First-principles data

gaseous Cr(C2Me2)(CO)4⁺, doublet, cation of: (2-butyne)tetracarbonylchromium by ωB97X-D3(BJ) => zero-point vibrational energy (ZPVE) 3.293 eV
gaseous Mo(CO)4(py), name: tetracarbonyl(pyridine)molybdenum by ωB97X-D3(BJ) => zero-point vibrational energy (ZPVE) 3.407 eV
gaseous CoCp(CO)(OH2), name: aqua(carbonyl)(cyclopentadienyl)cobalt by ωB97X-D3(BJ) (remark: a ground state's spin is unsure) => zero-point vibrational energy (ZPVE) 3.148 eV
gaseous As(NH2)(OtBu)2⁻, doublet, anion of: aminobis(tert-butoxy)arsine by ωB97X-D3(BJ) (remark: the ion is at best metastable) => zero-point vibrational energy (ZPVE) 7.509 eV
gaseous V(vinyl)4, name: tetravinylvanadium by ωB97X-D3(BJ) => zero-point vibrational energy (ZPVE) 4.508 eV
gaseous AsMe2(tBu), name: (tert-butyl)dimethylarsine by ωB97X-D3(BJ) => zero-point vibrational energy (ZPVE) 5.364 eV
gaseous TePh2⁻, doublet, anion of: diphenyltellurium by ωB97X-D3(BJ) (remark: the ion is at best metastable) => zero-point vibrational energy (ZPVE) 4.864 eV
gaseous SeH(NHtBu)⁻, doublet, in loosely held pieces, anion of: (tert-butylamido)hydridoselenium by ωB97X-D3(BJ) => zero-point vibrational energy (ZPVE) 3.851 eV